Simulation summary

At the HSE level, Cr on Ga's site in zinc-blende GaAs [F-43m] (charge -1, spin 2, about Cs symmetry, nucleus: As with 3 Ga at 2.41 to 2.44 Å and 1 Cr at 2.48 Å, 2.48 Å from the atom with the most spin) shows a quadrupole coupling eQVzz/h of ⁷⁵As of -86.4 MHz, a field-gradient asymmetry η of 0.01, a net spin on the atom (in its Voronoi cell) of -0.051 electrons, a net s spin on the atom (in its PAW sphere) of -0.008 electrons, a net p spin on the atom (in its PAW sphere) of -0.055 electrons and a net d spin on the atom (in its PAW sphere) of 0.008 electrons.